First-principles data

vacant O site near the interface of (001)-oriented monoclinic HfO2 on amorphous SiO2, 1.7 Å into monoclinic HfO2 from interface 2, site bonded to 3 Hf by HSE06 hybrid DFT (remark: one site in one model; a metastable level; this method missed its lab check) → 0/-1 transition energy with respect to the valence-band top of monoclinic HfO2 5.58 eV, (0/-1) defect level below E_C of monoclinic HfO2 0.11 eV, thermodynamic transition level ε(0/-1) relative to the valence band maximum of amorphous SiO2 6.18 eV, conduction band minimum of amorphous SiO2 minus the (0/-1) charge transition level 1.29 eV, -1/-2 transition energy with respect to the valence-band top of monoclinic HfO2 5.55 eV, (-1/-2) defect level below E_C of monoclinic HfO2 0.14 eV